Simulation summary

compound  symmetry  method  remark  formation energy [eV per atom]
Cd3O2Cl2  P21/c  GGA-PBEsol  -  -1.1
Cr3Pd2  I4/mmm  GGA-PBEsol  -  0.1
Al5Mn2V  I4/mmm  BEEF-vdW  doubtful: it includes the strain energy of another functional's geometry  -0.3
Au7Ge6PdSn2Sr4  I-42m  GGA-PBEsol  -  -0.6